We ran B3PW91 on SnTi<sub>2</sub>Ca<sub>2</sub>SiO<sub>10</sub> (C2) (remark: doubtful: it includes the strain energy of another functional's geometry) and found that its energy relative to the composition-weighted average of CaTiSiO<sub>5</sub> and CaTiSnO<sub>5</sub> in their C2/c forms is 13.58 meV per atom.